Calculated properties

Q: What does DFT-PBEsol give for orthorhombic ordered Sr₂Sb₀.₂₅As₀.₇₅ in Amm2?
A: The volume is 33 Å³/atom.

Task: estimate the DFT-PBEsol result for tetragonal Ga₄NAs₂Sb in I4̄.
Answer: volume 20 Å³/atom